Computed values

crystal; space group; case; method; remark; ΔEf [eV/atom]; experiment
In4NAs2Sb; Pmm2; -; LAK; doubtful: it includes the strain energy of another functional's geometry; -0.1; -
Fe4Co3Ni intermetallic; P4/mmm; -; DFT-PBE; -; 0.0; -
zincblende GaAs; F-43m; -; MACE-MPA-0+D3(BJ) (machine-learned potential); -; -0.3; formation enthalpy -71 kJ/mol (298 K)
ordered TiPtGe0.5Si0.5; R3m; -; DFT-PBEsol; -; -0.9; -
Ag3Cd intermetallic; P63/mmc; -; DFT-PBEsol; -; -0.1; -
ordered PdTe1.75S0.25; R3; -; DFT-PBEsol; doubtful: it includes the strain energy of another functional's geometry; -0.3; -
ZrTiRe4; P63mc; -; AM05; doubtful: it includes the strain energy of another functional's geometry; -0.3; -
ordered Ga0.5Al0.25In0.25As0.25Sb0.75; Cm; -; DFT-PBE; doubtful: it includes the strain energy of another functional's geometry; -0.2; -
1T-PtSSe; -; -; DFT-PBE; doubtful: it includes the strain energy of another functional's geometry; -0.4; -
Sb2Te3; R-3m; -; PBEsol+D3(BJ); -; -0.1; formation enthalpy -56.5 kJ/mol (rhombohedral, 298 K)
Zr3SeS5; -; ultrathin sheet; DFT-PBE; doubtful: it includes the strain energy of another functional's geometry; -1.5; -
YMn6SnSi3Ge2; P-6m2; -; DFT-PBEsol; doubtful: it includes the strain energy of another functional's geometry; -0.4; -
PdTa2S4TeSe; Cm; -; PET-MAD-S 1.6 (machine-learned potential); doubtful: it includes the strain energy of another functional's geometry; -0.8; -
Li2Ge2O5; Ccc2; -; DFT (LDA); -; -2.2; -
ordered Ge0.125Si0.875; C2/m; -; DFT-r2SCAN; -; 0.0; -
niobium tungsten titanium oxide NbWTi2O8; Immm; -; DFT-r2SCAN; -; -2.9; -
B6N3AsP2; P31m; -; DFT-PBE; doubtful: it includes the strain energy of another functional's geometry; -0.1; -
MgSiO3; C2/m; -; WC; -; -2.7; MgSiO3 (orthoenstatite, Pbca): formation enthalpy -3.2052 eV/atom (298 K)
TiWGe2Si2; F222; -; rev-vdW-DF2; doubtful: it includes the strain energy of another functional's geometry; -0.1; -
ordered W0.5Mo0.5Te2; Pmn21; ultrathin sheet, 1 layer; DFT-r2SCAN; doubtful: it includes the strain energy of another functional's geometry; -0.2; -
ZrSnO4; I41/a; -; DFT-PBE; -; -2.4; -
Ca3Ag3As2P; P-62m; -; PET-MAD-S 1.6 (machine-learned potential); -; -0.9; -
scandium nickel silicide ScNiSi; Pnma; -; PET-OMat-S (machine-learned potential); -; -0.9; -
ordered Mg0.125Cd0.125Zn0.75O; Imm2; -; PBE+D3(BJ); doubtful: it includes the strain energy of another functional's geometry; -1.5; -
ordered GeS0.5Se0.5; Pmn21; -; vdW-DF-C09; doubtful: it includes the strain energy of another functional's geometry; -0.4; -
magnesium manganese tin germanide MgMn6Sn5Ge; P6mm; -; r2SCAN+rVV10; doubtful: it includes the strain energy of another functional's geometry; -0.1; -
1T-HfSe2; P-3m1; -; PBE+D3(BJ); -; -1.3; -
Zn2GaAlIn2O8; C2/m; -; PBE+D3; doubtful: it includes the strain energy of another functional's geometry; -1.9; -
ordered Hf2ZrAl0.75Ga0.25; Fmm2; -; DFT (LDA); -; -0.2; -
Si5Ge2Sn3; Cm; -; DFT-r2SCAN; doubtful: it includes the strain energy of another functional's geometry; 0.1; -
MoReS2Se2; Cm; -; PBE+D3(BJ); -; -0.6; -
In2GaAl3SbAs5; Cm; -; DFT-PBEsol; -; -0.3; -